{"formula": "Ag5Al3", "sg": "Cmmm", "xc": "DFT (PBEsol)", "density of states within about 0.2 eV of the Fermi energy [states/eV per atom]": 0.219}
{"formula": "Ni2TeY2", "sg": "P-6m2, no. 187", "xc": "hybrid DFT (HSE06)", "density of states within about 0.2 eV of the Fermi energy [states/eV per atom]": 0.722}